CuInTeS in I2_12_12_1, no. 24 | DFT-r2SCAN | compression modulus: 59 GPa
TmIr3Ge7 in R-3c, no. 167 | DFT-r2SCAN | compression modulus: 160 GPa
In3AlP4 in I-42m, no. 121 | r2SCAN+rVV10 | compression modulus: 76 GPa
Ti7Ni6 in R-3m, no. 166 | DFT-r2SCAN | compression modulus: 164 GPa